| compound | system | method | remark | result |
|---|---|---|---|---|
| amorphous phase of In-Ga-Zn-O with 1:1:2 cation stoichiometry | O atom (bonded to 2 In and 2 Zn; 3.87 Å from the defect) at an O vacancy (charge 0; the missing O was bonded to 2 In and 2 Zn; nearest metals Zn at 1.7 Å, In at 2.0 Å, In at 2.1 Å, Zn at 2.4 Å and In at 3.2 Å) | HSE06 on r2SCAN geometries | such values missed their lab check; a learned potential made the glass; the sign means little, as η is near 1 | ¹⁷O C_Q -2.93 MHz |
| the aqueous conversion of [Co(C2H4NO2)2(H2O)2] (octahedral, quartet, ligand bound by 2 amine N and 2 carboxyl O) to [Co(C2H4NO2)2(H2O)3] (octahedral, quartet, ligand bound by 2 amine N and 1 carboxyl O) | balanced by liquid water; ligand, in any protonation state: glycinate | r2SCAN-D4/SMD//B3LYP-D4 with no outer waters | not checked against measurements | Gibbs energy change under standard-state conditions at 25 °C 24.9 kJ mol⁻¹ |
| amorphous phase of In-Ga-Zn-O with 2:1:3 cation stoichiometry | O atom (neighbours Zn at 1.86 Å (which has 3 O), In at 2.15 Å (6 O), In at 2.17 Å (6 O), In at 2.31 Å (5 O); 2.54 Å from the defect) at an O vacancy (charge 0; the missing O was bonded to 2 In, 1 Ga and 1 Zn; nearest metals Ga at 1.7 Å, In at 2.1 Å, In at 2.4 Å, Zn at 2.7 Å and Zn at 2.9 Å) | LAK on r2SCAN geometries | such values missed their lab check; a learned potential made the glass; it may ionize in a larger cell | ¹⁷O C_Q 2.29 MHz; quadrupolar asymmetry parameter η$_{Q}$ 0.69 |
| dried a-SiO$_{2}$ with strained, exposed Si atoms and 1.4 free OH groups per nm² | C atom (bonded to 3 H and Si; one of 3 alike) of intact adsorbed SiMe3(OMe), surface coverage 0.69 nm⁻² | PBEsol ΔSCF on r2SCAN+rVV10 geometries | its lab check passed, but had no case like this; one small patch, and a learned potential made the glass; the surface is metastable, as it has a lower form | carbon 1s ionisation energy referred to the adsorbate-free surface's vacuum level after calibration against a single measured line 290.65 eV |
| dipolar dissociation (DD) channel e⁻ + CrI$_{2}$ → I⁻ + [CrI]⁺ + e⁻ (gas phase) | - | CCSD(T)//ωB97X-D3(BJ) | not checked against measurements | thermochemical onset at 0 K 7.47 eV |
| a free-standing (-111) film of 6 cation layers cut from monoclinic (P21/c) ZrO2 | bare, doped with 1 Sr for Zr and 1 O vacancy per 44 Å² cell, dopants in the outermost cation layer | LDA on r2SCAN+rVV10 geometries | the same calculation in r2SCAN+rVV10 missed its lab check | segregation energy from the film's middle (negative if favorable) -2.428 eV per Sr |
| slab model of the tetragonal ZrO$_{2}$ (001) surface (P42/nmc, free-standing, 8 cation layers) | planes indexed using lattice constants 3.6, 3.6, 5.2 Å, after adsorption of 2 H$_{2}$O on each face of the 26 Å² cell | one-shot HSE06 on r2SCAN+rVV10 orbitals and geometries | the same calculation in r2SCAN+rVV10 missed its lab check; it may have no barrier to the lower form; only metastable | γ$_{surf}$ (mean of both faces, relative to the crystal and free H2O at 0 K) 0.29 J m⁻²; adsorption energy per H$_{2}$O relative to the bare film (negative if favorable) -0.794 eV |
| parallel-plate capacitor of wurtzite-type Al$_{0.67}$Sc$_{0.33}$N(0001) with both Al(001) plates grounded | 8 cation layers, ordered zigzag chains of the minority cation, mismatch taken up by straining the fcc Al, abrupt interfaces, no domain walls | LDA on r2SCAN+rVV10 geometries | the same calculation in r2SCAN+rVV10 missed its lab check; an electrode reconstructed; includes any change in the interface's bonding | Φ$_{n}$(P away from electrode) − Φ$_{n}$(P toward electrode) -0.53 eV |
| formation of Sb(OH)$_{2}$(OOH) and Sb(OH)$_{3}$ from H$_{2}$O$_{2}$ and Sb(OH)$_{2}$(OSb(OH)$_{2}$) in an aqueous medium | undissociated species, c = 1 mol/L, pure H2O as implicit solvent only | ωB97M-V/SMD//B3LYP-D4 | checked against only a few measurements | Gibbs free energy of reaction at 25 °C 5.0 kJ mol⁻¹; electronic reaction energy 26.0 kJ mol⁻¹ |
| interstitial F in amorphous In-Zn oxide (In:Zn = 1:2) | at a site where it rests at charge -1 as a fluoride ion, with F bonded to Zn at 2.02 Å, Zn at 2.13 Å, Zn at 2.48 Å, Fermi level at the conduction band minimum, against ½F2 | HSE06 (relaxed in HSE06) | a learned potential made the glass; not checked against measurements; one site in one model | E^f (q = -1) -3.00 eV |
| pristine W(110) | reaction aniline → NHPh* + H* (by N-H scission), 1.13 nm² supercell, gas pressure 10 Pa | transition-state theory on rev-vdW-DF2//r2SCAN+rVV10 | this method missed its lab check on sticking probabilities | E$_{a}$(from adsorbed state, 250 °C) in the Arrhenius rate law 0.73 eV; decadic logarithm of the rate coefficient in s⁻¹ for reaction out of the adsorbed state at 250 °C 6.4; log10 of the reverse rate constant in s⁻¹ at 250 °C 3.0; log10 of the fraction of impinging molecules that react at 250 °C 0.0 |
| rutile-structured TiO$_{2}$ with Ti-site Si substitution (1 in 16 f.u.) | stress-free, space group Fmm2, the ideal rutile cell's axes a ≤ b | GGA-PBEsol | the same calculation in r2SCAN+rVV10 missed its lab check; functionals disagree on whether it's polar; the cell is polar, so this may be a frozen ferroelectric's response; undoped rutile TiO2 comes out much too soft | soft-mode frequency along the a axis 91 cm-1; wavenumber of the soft transverse optical phonon polarised along b 91 cm-1; c-axis soft-mode frequency 48 cm-1; ratio of the soft-mode dielectric strength to the ionic permittivity along a 0.27; soft-mode share of the b-axis lattice permittivity 0.27; ratio of the soft-mode dielectric strength to the ionic permittivity along c 0.64 |